Simulation summary

- cubic SrTe(100)/cubic SiGe(110) heterostructure: r2SCAN+rVV10 with HSE06 band edges VBO (SrTe relative to SiGe) -0.87 eV, CBO (SrTe relative to SiGe) 0.32 eV